Computed values

Na2LiCa6N3Te3 [No. 12] by PET-OMat-S (machine-learned potential) → energy of formation -1.0 eV/atom
Cs2TeCl2Br4 [No. 139] by DFT-HSE06 → energy of formation -1.3 eV/atom
Pb3Zn4S7 [Cm] by PET-OMAD-S (machine-learned potential) → energy of formation -0.6 eV/atom
Ge4Te3Se [Pm-3m] by MACE-MPA-0 (machine-learned potential) → energy of formation -0.1 eV/atom
Zn2CdHg2Se2Te3 [No. 1], P1 ordered phase, 59% dissimilar pairs by DFT-r2SCAN (remark: doubtful: it includes the strain energy of another functional's geometry) → energy of formation -0.5 eV/atom
BaCa2Sc4O9 [No. 166] by DFT-PBEsol → energy of formation -3.3 eV/atom
Pb4SnSe2Te3 [No. 107] by DFT-PBEsol → energy of formation -0.4 eV/atom
TiMoRuIr5 [Pmm2] by PET-OMAD-S (machine-learned potential) → energy of formation -0.5 eV/atom
LiYbCu2P2 [No. 164] by DFT-r2SCAN → energy of formation -0.8 eV/atom
CrAg3 [I4/mmm] by DFT-r2SCAN → energy of formation 0.2 eV/atom
SrMnNiGe2 [No. 5] by DFT-HSE06 (remark: doubtful: it includes the strain energy of another functional's geometry) → energy of formation -0.4 eV/atom
Cr3PtAu4 [No. 10] by DFT-r2SCAN → energy of formation -0.1 eV/atom